Simulation summary

| crystal | space group | system | functional | remark | pair interaction energy E_int (negative values indicate attraction) [eV] |
|---|---|---|---|---|---|
| AuMg4P4Pd9 | Cm, no. 8 | pair in the far arrangement | DFT-r2SCAN | doubtful | 0.714 |
| C12Mg7Na | P-1, no. 2 | pair in the far arrangement | PET-OMat-S (machine-learned potential) | - | 0.281 |
| Cu5Ga6ScSi | Cm, no. 8 | near configuration | MACE-MPA-0 (machine-learned potential) | - | -0.038 |
| C10N2O3Zr15 | P-1, no. 2 | pair in the far arrangement | MS-PBEl | doubtful: it includes the strain energy of another functional's geometry | -0.059 |
| Fe7NiRh2Ta2 | Pm, no. 6 | pair in the far arrangement | CHGNet 0.3.0 (machine-learned potential) | - | -0.010 |
| AlGa2GeIn3Sb5 | Fmm2, no. 42 | pair in the far arrangement | optB86b-vdW | doubtful: it includes the strain energy of another functional's geometry | -0.055 |
| C9Mo16Nb2 | C2/m, no. 12 | near configuration | DFT-HSE06 | doubtful: it includes the strain energy of another functional's geometry | 0.083 |
| Al4Mg2O11STi2 | P1, no. 1 | pair in the far arrangement | BEEF-vdW | doubtful: it includes the strain energy of another functional's geometry | -0.365 |
| AlGe9Si2 | P1, no. 1 | middle one of the dopant pairs | DFT-r2SCAN | doubtful: the reference from which the result counts may be unsound | 0.149 |
| CdSb5Si2Ti4 | C2, no. 5 | near configuration | DFT-HSE06 | doubtful: it includes the strain energy of another functional's geometry | 0.377 |
| BrS5Sn3Te2Zr | Cm, no. 8 | near configuration | MACE-MPA-0 (machine-learned potential) | - | 0.079 |
| TiIn7As5Sb3 | Cm | close pair | DFT-HSE06 | doubtful: it includes the strain energy of another functional's geometry | 0.033 |
| ClMo3Se7Ta | Amm2, no. 38 | near configuration | DFT-r2SCAN | doubtful: it includes the strain energy of another functional's geometry | 0.240 |
| Y7LuAsP3Te4 | Cm | close pair | DFT-r2SCAN | doubtful: the reference from which the result counts may be unsound | 0.002 |
| C3MoSi3Ti8 | Cmcm, no. 63 | pair in the far arrangement | DFT-HSE06 | doubtful: it includes the strain energy of another functional's geometry | 0.257 |
| As6Ga5GeIn2P2 | Amm2, no. 38 | pair in the far arrangement | GFN1-xTB (tight binding) | - | 0.056 |